Calculated properties

* SnGe3 (space group I-42d): GGA-PBE (remark: doubtful: the cell and its end members may not have kept one structure) mixing energy relative to Sn and Ge in the I41/amd structure 17.47 meV per atom